- In2AuAlSb2P2 [P1], on the lattice of In2GaAlSb2P2: HSE06 hybrid DFT DOS within ~0.2 eV of EF 0.504 states/eV per atom